Calculated properties

A vacant Ga site adjacent to O-site N in monoclinic Ga2O3 (charge +3, spin 1/2, on the Ga site with 4 O at a mean 1.84 Å and the O site with 3 Ga at a mean 1.91 Å, about Cs symmetry, nucleus: Ga with 5 O at 1.89 to 2.04 Å, 3.22 Å from the atom with the most spin) was studied in r2SCAN on HSE06 geometries, where its CQ(⁶⁹Ga) equals 16.5 MHz and its ∫(ρ↑ − ρ↓) dV over the atom's Voronoi cell equals 0.003 electrons. A vacant Ga site adjacent to Ga-site Ge in hexagonal GaN (charge +1, spin 3/2, about C1 symmetry, nucleus: Ga with 4 N at 1.93 to 1.94 Å, 1.93 Å from the atom with the most spin) was studied in DD-PBE0 on HSE06 geometries (remark: the ground state is unsure), where its CQ(⁶⁹Ga) equals 9.86 MHz and its ∫(ρ↑ − ρ↓) dV over the atom's Voronoi cell equals -0.003 electrons. F in an interstitial position in InGaZnO4 (space group No. 10) (Ga and Zn ordered in rows, charge +2, spin 3/2, about Cs symmetry, nucleus: Ga with 5 O at 1.89 to 2.10 Å, 1.9 Å from the atom with the most spin) was studied in DD-PBE0 on HSE06 geometries, where its CQ(⁶⁹Ga) equals 10.9 MHz and its ∫(ρ↑ − ρ↓) dV over the atom's Voronoi cell equals -0.013 electrons.